Calculated properties

zinc-blende aluminum phosphide, Mo_i center by r2SCAN with HSE06 band edges (remark: a lower state may be missing; such peaks were too low in GaN) => emission peak energy for radiative hole capture in charge state 0 1.04 eV
silicon (Si), Gd_Si center by hybrid DFT (HSE06) (remark: not checked against measurements) => highest thermodynamically stable charge state 1 e, minimum stable charge state -1 e
amorphous SiO2 with 4.1 OH per nm², Si(NCO)4 adsorbed, 1.45 nm² cell by transition-state theory on ωB97M-V//r2SCAN+rVV10 (remark: not checked against measurements; one patch of a glass that a learned potential made; the reference surface relaxed to a lower form; the slab has a lower form) => Arrhenius activation energy of molecular desorption at 250 °C 1.09 eV, base-10 logarithm of the rate constant for desorption of the intact molecule in s⁻¹ at 150 °C 6.9, base-10 logarithm of the rate constant for desorption of the intact molecule in s⁻¹ at 250 °C 9.4, base-10 logarithm of the rate constant for desorption of the intact molecule in s⁻¹ at 350 °C 11.0, base-10 logarithm of the rate constant for desorption of the intact molecule in s⁻¹ at 450 °C 12.2
cubic indium oxide, F_O–Mg_In complex, global-minimum configuration found for each charge state by HSEsol (remark: not checked against measurements) => transition level ε(+1/0) measured from the VBM 0.26 eV, linear pressure coefficient of ε(+1/0) − E_VBM -8 meV/GPa, pressure coefficient of E_C − ε(+1/0) 43 meV/GPa
low-density a-InGaZnO4 model with ρ = 5.53 g·cm⁻³, In atom (bonded to 5 O at 2.07 to 2.21 Å), quenched sample no. 7, free of defects by DFT (r2SCAN) (remark: such values missed their lab check, which had only other elements; a learned potential made the glass) => ¹¹⁵In nuclear quadrupole coupling constant (C_Q) 410 MHz, asymmetry parameter of the nuclear quadrupole interaction 0.21
SiH4 adsorbed on Ge(100)-(2×1), with one OH and one H on each dimer, and every OH on the same side of the row, coverage 0.78 per nm², intact by HSE06-D3//r2SCAN+rVV10 (remark: not checked against measurements) => electronic adsorption energy ΔE_ads, exothermic negative -0.37 eV
the reaction PF2O* → PFO* + F* on Ru(0001) by optB88-vdW//rev-vdW-DF2 (remark: not checked against measurements) => ΔE_r (each adsorbed species calculated separately) 0.17 eV
the reaction Ir(EtCp)(cod)* → Ir(cyclo[CCH2CH2CHCHCH2CH2CH])(EtCp)* + H* on Ir(111) precovered with 5.6 NH per nm², 1.61 nm² cell, cod: 1,5-cyclooctadiene by harmonic transition-state theory on rev-vdW-DF2 (remark: this method missed its lab check on clean surfaces' barriers; the layer has a lower arrangement that the search missed; the layer rearranges into a higher form than its reference, and a lower one may exist; the search may have missed a lower arrangement of the layer; any barrier to entering the layer is left out; may be too fast, as any rise to the separated fragments isn't counted) => log10 of the reactive sticking probability at 300 °C, assuming no blocking by the layer -6.2